Relaxed structures from a DFT study of these cases:
- an N vacancy with added 2 H near the interface of Si3N4 on Si(001)
- an N vacancy near the interface of Si3N4 on Si(001)

They can include metastable forms and reference structures, such as a clean host or a free molecule. Learned potentials proposed many of the starting structures, and made any amorphous part.

A periodic cell (H20N71Si163, charge -1), relaxed in HSE06:
254
Lattice="11.5491 0 0 0 11.5491 0 0.5542 0.4135 28.1478" pbc="T T T"
N 6.848 3.535 0.014
Si 6.556 8.948 0.029
N 11.393 5.024 0.094
N 6.54 10.636 0.11
H 0.055 6.004 0.227
N 4.022 3.966 0.425
N 4.15 0.26 0.556
Si 9.696 0.464 0.803
Si 9.907 4.556 0.958
Si 9.707 8.477 0.964
Si 2.47 3.49 1.116
Si 5.62 3.814 1.184
Si 2.542 11.552 1.22
Si 2.82 7.739 1.348
Si 5.633 11.423 1.395
Si 5.214 7.839 1.555
Si 9.956 2.374 2.215
Si 2.124 5.672 2.345
Si 9.767 6.385 2.368
Si 5.881 5.806 2.506
Si 9.629 10.207 2.487
Si 5.979 1.93 2.561
Si 2.173 9.664 2.575
Si 2.266 1.834 2.689
Si 5.713 9.691 2.925
Si 8.024 2.162 3.723
Si 0.182 6.052 3.701
Si 0.198 2.151 3.784
Si 7.872 6.046 3.773
Si 0.104 9.884 3.769
Si 3.966 5.772 3.891
Si 7.822 9.849 3.958
Si 4.142 1.933 4.052
Si 3.843 9.74 4.226
Si 0.186 4.105 5.116
Si 7.931 4.074 5.125
Si 0.174 7.921 5.144
Si 0.171 0.224 5.197
Si 7.894 0.269 5.233
Si 7.853 7.882 5.246
Si 4.051 3.926 5.309
Si 3.955 7.7 5.324
Si 4.01 0.126 5.501
Si 9.834 4.046 6.526
Si 9.816 0.172 6.607
Si 2.067 4.021 6.575
Si 6.024 4.022 6.575
Si 2.027 7.836 6.624
Si 5.937 7.831 6.616
Si 9.816 7.848 6.557
Si 2.017 0.195 6.7
Si 6.018 0.177 6.7
Si 9.825 2.138 7.931
Si 9.825 5.935 7.947
Si 2.047 2.143 8.005
Si 5.988 2.136 8
Si 2.064 5.92 7.976
Si 5.978 5.92 7.978
Si 5.985 9.746 8
Si 2.076 9.755 7.989
Si 9.82 9.754 7.959
Si 4.019 2.137 9.318
Si 7.925 2.132 9.335
Si 4.019 5.937 9.309
Si 7.904 5.925 9.33
Si 4.026 9.755 9.329
Si 11.697 2.132 9.374
Si 11.721 5.911 9.358
Si 7.911 9.719 9.362
Si 11.725 9.725 9.371
Si 4.026 0.165 10.621
Si 7.929 0.165 10.626
Si 4.015 4.05 10.71
Si 7.906 4.043 10.74
Si 4.027 7.823 10.728
Si 11.729 11.701 10.652
Si 11.73 4.04 10.772
Si 7.902 7.79 10.763
Si 11.739 7.794 10.771
Si 5.979 0.178 11.924
Si 2.112 0.181 11.992
Si 9.826 11.667 12.018
Si 2.128 4.048 12.13
Si 9.817 4.044 12.134
Si 5.941 4.051 12.068
Si 5.946 7.79 12.117
Si 9.821 7.747 12.153
Si 2.127 7.794 12.154
Si 9.87 2.05 13.346
Si 5.927 2.069 13.312
Si 6.011 9.83 13.291
Si 2.144 2.073 13.398
Si 9.807 9.734 13.384
Si 2.082 9.822 13.357
Si 2.152 5.891 13.644
Si 5.921 5.881 13.586
Si 9.846 5.875 13.655
Si 7.884 1.99 14.555
Si 4.077 9.941 14.575
Si 11.776 2.098 14.733
Si 7.879 9.711 14.723
Si 11.712 9.764 14.744
Si 4.069 2.099 14.766
Si 7.844 5.813 14.969
Si 11.802 5.848 15.081
Si 4.062 5.862 15.126
Si 4.145 8.158 16.005
Si 7.879 11.699 15.968
Si 7.917 3.697 16.109
Si 4.029 11.736 16.118
Si 11.647 11.72 16.051
Si 7.798 7.843 16.206
Si 11.849 7.947 16.256
Si 11.832 3.801 16.404
Si 4.066 3.702 16.509
H 9.675 9.831 17.087
Si 9.699 0.686 17.346
Si 9.769 8.351 17.35
Si 9.796 3.155 17.409
Si 2.35 8.622 17.399
Si 2.013 11.684 17.399
Si 6.031 11.655 17.397
Si 5.915 8.475 17.524
Si 6.171 3.181 17.629
Si 2.112 3.18 17.912
H 11.469 5.005 18.045
N 6.092 10.095 18.209
N 2.075 10.161 18.281
N 1.803 1.49 18.49
N 6.239 1.513 18.462
N 2.851 7.48 18.58
N 5.665 7.349 18.832
H 11.847 7.767 18.824
N 9.624 3.981 18.945
N 6.55 4.29 18.946
H 6.397 6.651 18.901
H 6.862 10.081 18.887
H 10.271 6.458 19.294
N 3.96 5.058 19.41
Si 4.149 6.752 19.398
Si 11.027 5.191 19.508
Si 9.981 11.241 19.496
Si 1.467 7.287 19.576
N 11.114 9.932 19.599
Si 8.1 4.056 19.681
Si 9.8 8.767 19.659
Si 1.236 10.084 19.822
N 1.209 5.684 19.853
Si 0.94 1.432 20.025
H 10.231 1.875 20.038
Si 2.302 4.375 20.01
N 10.801 1.041 20.141
Si 6.338 1.681 20.207
Si 5.274 4.285 20.177
N 8.762 10.176 20.209
N 0.92 3.052 20.59
N 1.702 8.673 20.644
N 7.711 2.611 20.663
N 5.015 2.675 20.699
H 4.038 10.462 20.793
N 1.599 11.489 20.827
H 6.221 8.743 20.927
N 9.242 7.82 21.035
N 8.259 5.072 21.094
N 3.904 7.139 21.132
N 10.825 5.132 21.341
N 5.843 0.503 21.48
N 5.618 5.116 21.646
Si 3.047 8.493 21.646
Si 8.363 9.262 21.64
N 2.95 4.408 21.718
H 6.421 5.727 21.657
Si 9.479 6.165 21.694
N 6.622 9.207 21.74
Si 11.288 3.536 21.818
N 3.905 10.191 21.776
Si 8.315 3.586 21.959
Si 4.089 5.694 22.139
Si 4.832 1.79 22.159
N 9.826 2.778 22.262
H 11.56 8.67 22.304
Si 5.723 10.542 22.304
Si 2.566 11.479 22.26
N 3.138 1.54 22.374
Si 2.424 3.121 22.731
H 11.019 11.606 22.811
N 0.759 3.102 23.144
N 11.332 8.047 23.064
N 2.483 8.254 23.162
N 8.954 9.569 23.269
N 9.237 6.478 23.429
N 8.052 3.807 23.669
H 0.661 5.258 23.665
N 8.231 0.96 23.833
N 5.422 2.032 23.797
Si 9.174 2.42 23.807
Si 9.828 8.107 23.82
N 10.887 11.554 23.818
N 4.15 5.968 23.867
Si 1.159 7.513 23.871
N 2.11 10.882 23.861
N 1.385 5.869 23.997
N 6.047 10.828 23.995
Si 9.226 11.102 24.184
N 3.032 3.524 24.292
Si 6.596 0.912 24.425
H 4.389 7.931 24.356
Si 8.381 5.333 24.454
Si 2.666 9.31 24.463
Si 2.78 5.194 24.697
Si 11.985 2.81 24.778
N 4.312 8.859 24.762
Si 0.78 11.592 24.789
Si 5.435 5.654 24.949
N 7.003 6.273 24.86
N 10.288 2.542 25.024
Si 4.414 2.807 25.015
Si 5.591 9.79 25.32
N 1.411 8.431 25.356
N 1.265 1.538 25.519
N 10.104 8.419 25.551
N 5.18 4.154 25.732
N 11.94 4.131 25.857
N 8.797 10.851 25.858
N 9.098 4.905 25.991
N 11.895 10.73 26.147
N 6.575 1.026 26.171
Si 10.308 3.756 26.198
N 3.902 1.752 26.285
N 6.98 8.84 26.273
Si 11.652 9.051 26.26
Si 8.819 9.235 26.346
N 2.783 5.349 26.439
Si 6.741 7.059 26.404
N 5.155 6.531 26.517
N 4.762 10.617 26.527
Si 2.284 1.75 26.922
Si 7.991 0.399 27.029
Si 5.029 0.678 26.982
Si 4.409 5.075 27.019
H 4.083 10.063 27.029
Si 1.391 4.596 27.12
H 10.246 3.27 27.583
Si 8.566 5.087 27.651
N 7.754 6.581 27.664
Si 11.986 11.095 27.825
N 9.015 1.33 27.914
N 2.047 3.212 27.918
H 8.349 7.315 28.036
N 11.589 9.271 28.024
N 2.021 11.916 27.986
H 7.749 2.985 28.12
H 2.998 8.332 28.064
N 8.834 8.995 28.054

A periodic cell (H20N71Si163, charge -1), relaxed in HSE06:
254
Lattice="11.5491 0 0 0 11.5491 0 0.5542 0.4135 28.1478" pbc="T T T"
N 6.829 3.542 0.018
Si 6.548 8.962 0.035
N 11.377 5.028 0.091
N 6.533 10.651 0.112
H 0.031 6.011 0.216
N 4.006 3.968 0.435
N 4.141 0.274 0.559
Si 9.688 0.471 0.803
Si 9.899 4.555 0.966
Si 9.701 8.487 0.963
Si 2.452 3.492 1.12
Si 5.604 3.817 1.191
Si 2.533 11.556 1.218
Si 2.814 7.739 1.345
Si 5.624 11.432 1.397
Si 5.207 7.845 1.555
Si 9.952 2.374 2.219
Si 2.116 5.673 2.343
Si 9.761 6.389 2.366
Si 5.874 5.811 2.505
Si 9.625 10.213 2.488
Si 5.974 1.932 2.563
Si 2.167 9.664 2.57
Si 2.257 1.832 2.69
Si 5.708 9.696 2.924
Si 8.021 2.159 3.722
Si 0.176 6.05 3.698
Si 0.193 2.146 3.786
Si 7.868 6.043 3.77
Si 0.101 9.881 3.766
Si 3.96 5.769 3.888
Si 7.819 9.846 3.955
Si 4.136 1.929 4.05
Si 3.837 9.737 4.223
Si 0.187 4.101 5.112
Si 7.933 4.07 5.12
Si 0.173 7.917 5.139
Si 0.171 0.218 5.195
Si 7.895 0.264 5.229
Si 7.853 7.878 5.242
Si 4.051 3.922 5.303
Si 3.954 7.696 5.319
Si 4.008 0.121 5.497
Si 9.837 4.04 6.52
Si 9.817 0.164 6.603
Si 2.069 4.011 6.569
Si 6.027 4.014 6.565
Si 2.026 7.825 6.616
Si 5.937 7.824 6.609
Si 9.817 7.839 6.552
Si 2.018 0.185 6.696
Si 6.019 0.169 6.693
Si 9.834 2.13 7.924
Si 9.83 5.925 7.941
Si 2.056 2.133 7.998
Si 5.996 2.128 7.988
Si 2.069 5.908 7.968
Si 5.984 5.91 7.967
Si 2.078 9.742 7.979
Si 5.989 9.737 7.992
Si 9.824 9.744 7.952
Si 4.031 2.122 9.306
Si 7.934 2.123 9.322
Si 4.027 5.918 9.296
Si 7.91 5.913 9.32
Si 11.729 5.896 9.35
Si 4.027 9.735 9.314
Si 11.707 2.119 9.366
Si 7.916 9.708 9.353
Si 11.731 9.71 9.362
Si 7.943 0.157 10.611
Si 4.037 11.694 10.601
Si 11.743 11.685 10.641
Si 4.03 4.032 10.7
Si 7.913 4.029 10.73
Si 4.04 7.802 10.711
Si 11.744 4.025 10.765
Si 7.911 7.777 10.75
Si 11.752 7.778 10.761
Si 5.989 11.695 11.899
Si 2.13 11.711 11.977
Si 9.842 11.653 12.004
Si 2.147 4.029 12.12
Si 5.952 4.029 12.064
Si 9.826 4.029 12.117
Si 9.831 7.733 12.136
Si 2.146 7.771 12.138
Si 5.956 7.77 12.102
Si 5.913 2.03 13.284
Si 9.866 2.037 13.332
Si 2.132 9.799 13.334
Si 6.05 9.804 13.276
Si 2.154 2.053 13.388
Si 9.834 9.72 13.366
Si 2.175 5.871 13.632
Si 5.936 5.865 13.578
Si 9.852 5.859 13.634
Si 7.865 1.914 14.514
Si 4.126 9.934 14.562
Si 11.779 2.055 14.716
Si 7.918 9.658 14.716
Si 11.761 9.742 14.695
Si 4.071 2.071 14.766
Si 7.86 5.784 14.959
Si 11.812 5.832 15.047
Si 4.083 5.868 15.123
Si 7.851 3.631 16.038
Si 4.24 8.169 16.007
Si 7.91 11.639 15.956
Si 11.668 11.675 16.023
Si 4.055 11.712 16.135
Si 7.901 7.8 16.223
Si 0.365 7.936 16.196
Si 11.797 3.769 16.353
Si 4.049 3.696 16.491
Si 9.731 2.961 17.238
H 9.738 9.724 17.284
Si 9.741 0.505 17.36
Si 9.881 8.238 17.41
Si 2.414 8.664 17.359
Si 6.074 11.618 17.405
Si 2.009 11.703 17.395
Si 6.028 8.454 17.541
Si 6.14 3.127 17.623
Si 2.082 3.212 17.901
N 6.163 10.071 18.227
N 2.006 10.178 18.272
N 1.79 1.528 18.476
N 6.252 1.48 18.472
N 3.091 7.579 18.539
H 0.687 7.904 18.599
H 10.809 5.424 18.691
N 9.372 3.686 18.776
N 6.501 4.25 18.928
N 5.816 7.324 18.857
H 6.905 10.098 18.941
H 6.587 6.682 18.976
H 10.205 3.773 19.345
N 3.988 5.078 19.41
Si 4.295 6.761 19.408
Si 1.744 7.442 19.537
Si 9.931 11.08 19.627
Si 7.997 3.99 19.686
Si 10.321 8.147 19.756
N 11.081 9.763 19.791
N 1.437 5.865 19.928
Si 1.216 10.105 19.851
Si 0.914 1.462 20.015
Si 2.347 4.4 19.999
Si 11.308 5.972 19.973
N 10.825 0.95 20.108
H 10.17 1.724 20.08
Si 6.322 1.627 20.23
Si 5.256 4.242 20.178
N 8.582 10.58 20.46
N 0.87 3.11 20.555
N 1.842 8.743 20.639
N 4.974 2.637 20.677
N 7.633 2.621 20.736
H 4.057 10.467 20.835
N 1.609 11.522 20.82
N 8.287 5.058 21.049
H 6.198 8.693 21.002
N 3.983 7.155 21.145
N 9.152 7.849 21.052
N 5.813 0.5 21.508
N 10.833 5.282 21.463
N 5.632 5.077 21.649
H 6.406 5.722 21.623
Si 8.354 9.374 21.588
N 2.966 4.401 21.711
Si 3.131 8.515 21.686
Si 11.29 3.597 21.818
Si 9.366 6.231 21.769
N 6.606 9.186 21.792
N 3.921 10.207 21.821
Si 8.28 3.607 21.974
Si 4.109 5.688 22.139
Si 4.812 1.788 22.168
N 9.821 2.847 22.244
Si 5.739 10.539 22.328
Si 2.557 11.491 22.267
N 3.119 1.553 22.399
H 11.522 8.806 22.416
Si 2.421 3.135 22.745
H 11 11.62 22.802
N 0.753 3.119 23.13
N 11.301 8.062 23.064
N 2.485 8.246 23.168
N 8.935 9.582 23.285
N 9.184 6.51 23.483
N 8.045 3.833 23.68
N 8.226 0.991 23.836
N 5.41 2.054 23.801
Si 9.174 2.44 23.797
Si 9.793 8.147 23.836
N 10.872 11.578 23.811
N 4.143 5.974 23.867
Si 1.142 7.53 23.859
N 2.089 10.883 23.86
N 1.375 5.881 23.982
N 6.05 10.85 24.019
H 0.544 5.325 24.073
Si 9.208 11.112 24.172
N 3.017 3.544 24.304
Si 6.591 0.936 24.432
H 4.389 7.951 24.363
Si 8.357 5.342 24.494
Si 2.655 9.317 24.468
Si 2.769 5.216 24.703
Si 11.983 2.823 24.765
N 4.304 8.877 24.768
Si 0.76 11.602 24.785
N 6.98 6.276 24.892
N 10.287 2.564 25.011
Si 4.402 2.821 25.022
Si 5.415 5.668 24.97
N 1.389 8.451 25.349
Si 5.586 9.807 25.329
N 1.255 1.55 25.513
N 10.091 8.432 25.568
N 5.162 4.167 25.746
N 11.934 4.154 25.841
N 8.781 10.871 25.858
N 9.089 4.905 26.015
N 11.874 10.748 26.147
N 6.566 1.053 26.18
Si 10.305 3.76 26.202
N 3.89 1.762 26.288
N 6.968 8.85 26.285
Si 11.635 9.068 26.261
Si 8.806 9.256 26.35
N 2.769 5.362 26.447
Si 6.723 7.071 26.428
N 5.134 6.546 26.539
N 4.755 10.632 26.536
Si 2.272 1.756 26.919
Si 7.982 0.416 27.03
Si 5.022 0.694 26.986
Si 4.392 5.085 27.034
H 4.079 10.078 27.042
Si 1.38 4.604 27.122
H 10.275 3.267 27.585
Si 8.552 5.092 27.671
N 7.745 6.59 27.68
Si 11.975 11.105 27.825
N 9.008 1.346 27.917
N 2.029 3.218 27.916
H 8.342 7.326 28.045
N 11.584 9.284 28.025
N 2.011 11.923 27.984
H 7.73 2.991 28.12
H 2.992 8.332 28.061
N 8.825 9.01 28.059
